At the HSE06 (relaxed in HSE06) level, F on O's site in amorphous Ga-Zn oxide (Ga:Zn = 5:1) (at an O site originally bonded to Ga at 1.83 Å, Ga at 1.86 Å, Ga at 1.93 Å, Fermi level at the conduction band minimum, against ½F2 and ½O2) (remark: a learned potential made the glass; not checked against measurements; one site in one model) shows a formation energy in charge state +1 of 0.68 eV. At the PBEsol ΔSCF on r2SCAN+rVV10 geometries level, a surface Ru atom (bonded to 3 H and 9 Ru, and to C of the adsorbate; level with the adsorbate-free surface's top heavy atom) beside reacted C2H2 (turned into C2H3 (with H from the slab, on Ru)) on (0001) surface of ruthenium with every fcc hollow occupied by one hydrogen atom (adsorbed at a surface density of 0.99 × 10¹⁴ per cm²) (remark: other products may be lower) shows a Ru 3d5/2 core-level binding energy (CLBE, Fermi-level reference, aligned to one measured peak) of 279.89 eV and a Ru 3d5/2 binding energy shift relative to the substrate peak of -0.10 eV. At the optB88-vdW on rev-vdW-DF2 geometries level, an ordered monolayer of the alcohol C12H26O (R-OH → RO* + H*, R = dodecyl, H* on a surface anion) on bare α-Al2O3(0001) (5.11 molecules per nm², 1 per cell) (remark: not checked against measurements) shows an energy change per molecule on reaction of the gas with the uncoated surface (negative if energy is released) of -3.03 eV. At the DD-PBE0 on HSE06 geometries level, a Si monovacancy in 4H-SiC (4H polytype, charge -1, spin 3/2, on the hexagonal site of Si, about C3v symmetry, nucleus: Si with 4 C at 1.89 Å, 4.66 Å from the atom with the most spin, mean of 3 alike) (remark: the isotropic part lacks core polarization) shows an A_iso(²⁹Si) of -1.38 MHz and an anisotropic part b of the silicon-29 hyperfine interaction (where A∥ = a + 2b) of -0.29 MHz. At the r2SCAN with semicore states level, an O atom (bonded to 1 In and 2 Ga at 1.86 to 2.13 Å) in InGaZnO4 (amorphous, low density, 4.75 g/cm³) (melt-quench model no. 3, without defects) (remark: such values missed their lab check; a learned potential made the glass) shows a ¹⁷O quadrupole coupling C_Q (eQV_zz/h) of 5.94 MHz. At the r2SCAN-D4//ωB97X-D3(BJ) level, the gas-phase ion-pair formation e⁻ + Ru(allyl)(CO)3 → Ru(allyl)(CO)2⁻ + CO⁺ + e⁻ (remark: not checked against measurements) shows a reaction threshold energy from thermochemistry at 0 K of 13.41 eV. At the RPBE//rev-vdW-DF2 level, ZnCl2 adsorbed on Co(0001) (remark: the same calculation in rev-vdW-DF2 missed its lab check on binding energies; some starts fell apart, so it may be short-lived) shows a Gibbs adsorption energy within the harmonic approximation at 200 °C and 10 Pa of 0.60 eV, a Gibbs adsorption energy within the harmonic approximation at 300 °C and 10 Pa of 0.82 eV and a Gibbs adsorption energy within the harmonic approximation at 400 °C and 10 Pa of 1.04 eV. At the DFT-r2SCAN level, a H–H defect pair (H_i–H_i) in zinc-blende ZnSe (ground-state configuration in each charge state) (remark: not checked against measurements) shows a defect relaxation volume for q = 0 of 6.7 Å3, a minimum dE_f/dε over defect orientations for biaxial tensile strain in the (001) plane, charge state 0 of -29 meV/%, a maximum dE_f/dε over defect orientations for biaxial tensile strain in the (001) plane, charge state 0 of -19 meV/%, a lowest slope of formation energy vs. tensile strain among defect orientations, uniaxial stress along [110], charge 0 of -15 meV/% and a highest slope of formation energy vs. tensile strain among defect orientations, uniaxial stress along [110], charge 0 of -10 meV/%. At the r2SCAN-D4//ωB97X-D3(BJ) level, the gas-phase dissociative ionization e⁻ + Et2S2 → CH3CH2S⁺ (rearranged) + CH3CH2S + 2 e⁻ (parent molecule: diethyl disulfide) (remark: not checked against measurements) shows a reaction threshold energy from thermochemistry at 0 K of 9.84 eV. At the r2SCAN on HSE06 geometries level, a vacancy–vacancy defect pair (V_O–V_O) in Si2N2O (No. 36) (charge -1, spin 1/2, about Cs symmetry, nucleus: O with 2 Si at 1.63 Å, 3.62 Å from the atom with the most spin) shows a ¹⁷O nuclear quadrupole coupling e²Qq/h of -4.89 MHz and an atomic spin population (Voronoi partitioning) of 0.004 electrons. According to r2SCAN + T-matrix and Boltzmann transport, Sb on Si's site in zinc-blende GeSi (F-43m) (ordered model, charge +1, no free-carrier scattering, 1e20 defects/cm³) (remark: this method missed its lab check on dopants that give free carriers; the real, disordered material conducts heat much less well) has an average phonon-defect scattering rate at 0.5 THz due to force-constant changes only of 0.00081 ns⁻¹, an average phonon-defect scattering rate at 1 THz due to force-constant changes only of 0.016 ns⁻¹, an average phonon-defect scattering rate at 1.5 THz due to force-constant changes only of 0.12 ns⁻¹, an average phonon-defect scattering rate at 2 THz due to force-constant changes only of 0.81 ns⁻¹, an average phonon-defect scattering rate at 3 THz due to force-constant changes only of 24 ns⁻¹ and an average phonon-defect scattering rate at 4 THz due to force-constant changes only of 13 ns⁻¹. According to r2SCAN+rVV10, a 6-atom Mo cluster on Al(111) (unreacted with the surface) (remark: this method missed its lab check; rests on an intact structure that is metastable against reacting with the surface) has an energy of the heaped or upright form less the flat-lying form of -0.39 eV.